[HISS] O on N's site with added H near the interface of Al2O3 on GaN(0001), 6.2 Å inside GaN from interface 2, Al2O3/GaN on the (000-1) N face (remark: one site in one model; the passivant doesn't stay bonded at the defect; not checked against measurements): passivation energy referenced to molecular H2 (negative = exothermic, EF at mid-gap of GaN) = 1.19 eV
[HISS] an N vacancy with added 2 H near the interface of Si3N4 on Si(001), 2.1 Å into the amorphous Si3N4 from interface 1 (remark: one site in one model; the defect moves or rebonds away from this site; includes a wider rearrangement of the stack; not checked against measurements): ΔE_pass (molecular H2 reference, EF at Si midgap, negative if exothermic) = -0.93 eV